Ba3MgTa2O9 in P-3m1 was studied in B3LYP, where its ε$_{inf}$ equals 4.02. Bi12GeO20 in I23 was studied in PBE+D3, where its ε$_{inf}$ equals 6.37. Within revPBE+D3, orthorhombic Be$_2$BO$_4$H in Pbca, no. 61 is found to have an ε$_{inf}$ of 2.66. As measured, NaClO3 (P213) has an electronic permittivity of 2.26 (square of refractive index, labelled sodium D line). NaClO3 in P213 was studied in PBE+D3, where its ε$_{inf}$ equals 2.40. As measured, MgF2 (P42/mnm) has an electronic permittivity of 1.91 (rutile). Within r2SCAN0, rutile MgF2 in P42/mnm is found to have an ε$_{inf}$ of 1.89. wolframite-type MoMgO$_4$ was studied in RPBE, where its ε$_{inf}$ equals 4.64. In the lab, NbO2 (I41/a) shows an electronic permittivity of 7.4 (low-temperature tetragonal, along c, 298 K, IR reflectance oscillator fit). α-NbO2 in I41/a was studied in PBE+D3, where its ε$_{inf}$ equals 13.1. In the lab, BeO (P63mc) shows an electronic permittivity of 3 (wurtzite). Within HSEsol, wurtzite BeO in P63mc is found to have an ε$_{inf}$ of 2.95.